HSE06@PBE gives spinel zinc gallate a calculated band gap of 3.96 eV. HSE06@PBE predicts that tetragonal LiO<sub>6</sub>Si<sub>2</sub>Y (P4/mmm) (at 4 GPa) has a calculated band gap of 6.43 eV. DFT-HSE06 predicts that Sr2HfSnO6 (Fm-3m) has a calculated band gap of 5.75 eV. LAK predicts that tetragonal CaO<sub>9</sub>Sn<sub>3</sub>Sr<sub>2</sub> (P4/mmm) (at 4.5 GPa) has a calculated band gap of 3.19 eV.